compound & space group & functional & mean distance from Pt to its 4 nearest neighbours [Å] \\
\hline
Zr2PtGeSi & C2/m & r²SCAN & 2.483 \\